Computed values

Task: estimate the transition-state theory on PBE0-D3(BJ)//ωB97M-V result for the gas-phase reaction SeH(OMe) → SeH2 + HCHO (remark: not checked against measurements).
Answer: log10 of the high-pressure-limit rate constant in s⁻¹ at 200 °C -14.7, log10 of the high-pressure-limit rate constant in s⁻¹ at 300 °C -10.0 and log10 of the high-pressure-limit rate constant in s⁻¹ at 400 °C -6.6

Q: What does LDA give for rutile TiO2 with 2 Ti replaced by Al and 1 oxygen vacancy in a supercell of 8 formula units ((101) film commensurately strained to a RuO2 substrate, minimum-energy configuration among those examined, P1, ideal rutile crystal axes, single domain, 0 K, all strains held constant) (remark: the same calculation in r2SCAN+rVV10 missed its lab check; undoped rutile TiO2 comes out much too soft)?
A: The lowest principal static dielectric constant is 27.7, the principal static dielectric constant ε_2 (ε_1 ≤ ε_2 ≤ ε_3) is 37.2 and the largest principal zero-frequency dielectric constant is 66.6.

Task: estimate the r2SCAN result for the 11 non-hydroxyl O atoms (those within 4 Å of the defect) at interstitial H (charge +1; as a hydroxyl; nearest metals Zn at 2.3 Å, Zn at 2.4 Å, Zn at 2.5 Å, Zn at 2.6 Å and In at 2.7 Å) in a-InGaZnO (In:Ga:Zn = 1:1:4) (remark: not checked against measurements; a learned potential made the glass; without the cell's charged background, about 0.2 eV higher per unit of positive charge).
Answer: mean initial-state chemical shift in O 1s binding energy with respect to the same sites in the defect-free host 0.09 eV

Task: estimate the PBEsol on HSE06 geometries result for Au on Si's site next to C on Si's site in diamond cubic Si (Fd-3m) (charge -1, spin 1, about C3v symmetry, nucleus: Si with 4 Si at 2.35 to 2.37 Å, 3.82 Å from the atom with the most spin, mean of 6 alike).
Answer: atomic spin population (Voronoi partitioning) 0.044 electrons

Q: What does RPBE//rev-vdW-DF2 give for the reaction Ti(NH)Cl3* → TiCl3* + NH* on N/Ti-terminated TiN(100)?
A: The activation barrier relative to the adsorbed reactant is 2.50 eV.

Q: What does harmonic transition-state theory on optB88-vdW//rev-vdW-DF2 give for CH3CH2C(O)CHCHCHCH* → CH3CH2C(O)CHCHCCH* + H* on Mo(110) (remark: the same calculation in rev-vdW-DF2 missed its lab check on barriers)?
A: The log10 of the rate constant of the forward reaction in s⁻¹ at 200 °C is 10.0, the log10 of the rate constant of the forward reaction in s⁻¹ at 300 °C is 10.6, the log10 of the rate constant of the forward reaction in s⁻¹ at 400 °C is 10.9 and the log10 of the backward rate constant in site⁻¹ s⁻¹ at 300 °C and unit coverages is 4.0.

Q: What does PBE0-D3(BJ)/SMD//B3LYP-D4 give for the aqueous oxidation of the Si-H bond of Si(SiH3)2F-H (a cluster model of silicon) by H2O2 (3 further explicit waters, etchant at 1 mol/L, multistep oxidation) (remark: this method missed its lab check; the change with temperature is unreliable)?
A: The log10 of the per-bond transition state theory rate in s⁻¹ at 80 °C in 1 M etchant is -2.3.

Q: What does r²SCAN on r²SCAN+rVV10 geometries give for the reaction Si-N + H2S → Si-SH + H-N of one molecule with one Si-N bond in hydrogenated amorphous silicon nitride (SiN:H) with 20% H (modelled as Si44N62H26) (at one 1.77 Å bond picked as typical, with the attacked Si bonded to 1 H and 3 N, and the leaving N to 3 Si at angles of 106° and 126° to the bond) (remark: barely checked against measurements; the glass is a bond-switching model; other bonds change too; probably about 0.2 eV too low, to judge by coupled cluster on molecules; the highest of 2 saddles; a higher saddle may lie on the way)?
A: The E(TS) − E(free molecule) − E(empty glass) is 2.71 eV and the barrier height from the molecule's lowest-energy configuration adjacent to the bond is 0.97 eV.

Q: What does PBE0-D4//rev-vdW-DF2 give for solid Ru(cod)(acac)2 (crystalline molecular solid, P21/c symmetry, primitive-cell Z = 4) (remark: the same calculation in rev-vdW-DF2 missed its lab check on differences between like compounds)?
A: The static energy of sublimation ΔE_sub, phonons and molecular vibrations excluded is 111.4 kJ/mol, the subl. enthalpy (298 K, ΔE_static − 2RT approximation) is 106.4 kJ/mol and the D4 vdW part of the vibrationless sublimation energy is 126.5 kJ/mol.

Q: What does transition-state theory on rev-vdW-DF2//r²SCAN+rVV10 give for trichloro(cyclopentadienyl)hafnium adsorbed on a full inhibitor layer of acetic acid (bound by AcOH + NH2* → C2H3O2* + NH3; 4.3 per nm²), less one molecule per cell, on a-Si3N4 with 4.3 NH2/nm² and 4.3 NH/nm² (A = 1.16 nm² per cell) (remark: not checked against measurements; one patch of a glass that a learned potential made; the slab has a lower form; with estimated vibrations)?
A: The Arrhenius desorption activation energy of the intact molecule at 250 °C is 1.17 eV, the log10 of the molecular desorption rate constant in s⁻¹ at 150 °C is 5.5, the log10 of the molecular desorption rate constant in s⁻¹ at 250 °C is 8.2 and the log10 of the molecular desorption rate constant in s⁻¹ at 350 °C is 10.0.

Q: What does PBE0-D3(BJ)/SMD//B3LYP-D4 give for B–O bond cleavage in B(OH)2-OB(OH)2 (a cluster model of B2O3) by HF in aqueous solution (1 M etchant, 3 more waters treated explicitly, associative channel) (remark: this method missed its lab check)?
A: The ΔG‡ at 25 °C (maximum rise in G from the reactants or any prior minimum) is 50.3 kJ/mol and the log10 of the per-bond transition state theory rate in s⁻¹ at 25 °C in 1 M etchant is 4.0.

Task: estimate the PBEsol on r²SCAN geometries result for an added Zn atom in hydrogenated amorphous silicon carbide with 42% H (SiC:H) (net charge 0, mean of the cells) (remark: not checked against measurements; the glass is a bond-switching model).
Answer: energy barrier to migrate 10 Å from the most stable site 1.93 eV

Q: What does one-shot HSE06 on r²SCAN+rVV10 orbitals and geometries give for a free-standing (100) slab of polar orthorhombic (Pca21) HfO2 with 6 cation layers (clean slab at +1.5% equibiaxial strain, polar axis along [001]) (remark: not checked against measurements)?
A: The energy of the corresponding bulk at the same strain with respect to unstrained monoclinic (P21/c) bulk is 90.9 meV per cation.

Task: estimate the scalar-relativistic r²SCAN result for a pair of neutral Sb and Ba atoms in vacuum (energetically lowest electronic state obtained).
Answer: energy gap between the two lowest electronic configurations found at 0.35 Å 0.65 eV, energy gap between the two lowest electronic configurations found at 0.6 Å 0.24 eV, energy gap between the two lowest electronic configurations found at 0.8 Å 0.27 eV, energy gap between the two lowest electronic configurations found at 0.9 Å 0.26 eV, energy gap between the two lowest electronic configurations found at 1 Å 0.69 eV and energy gap between the two lowest electronic configurations found at 1.1 Å 0.47 eV

Task: estimate the rev-vdW-DF2 result for an ordered monolayer of the phosphonic acid C12H11O3P (R-PO(OH)2 → RPO3H* + ½ H2, R = biphenyl-4-yl) on clean copper (111) surface (molecular coverage 3.64 nm⁻², 1 per periodic cell) (remark: not checked against measurements).
Answer: monolayer formation energy per molecule from the uncoated substrate and the vapor (negative values favorable) -1.94 eV, area-normalized reaction energy with respect to the uncoated substrate and the vapor (negative values favorable) -7.1 eV/nm² and surface work function prior to functionalisation 5.07 eV

Task: estimate the RPBE on rev-vdW-DF2 geometries result for single Co atom on freestanding 1H-NbS2 monolayer with an S divacancy formed by removing the top and bottom S atoms of one column (remark: the same calculation in r2SCAN+rVV10 missed its lab check).
Answer: E_ads at the most favorable site, referenced to the isolated atom, positive for binding 4.08 eV, ΔE_TS for atom permeation, referenced to the gas-phase atom -2.54 eV, energy at the most stable site relative to an adatom on the pristine sheet -0.39 eV and relative energy of the pass-through transition state (zero: adatom on pristine sheet) 1.15 eV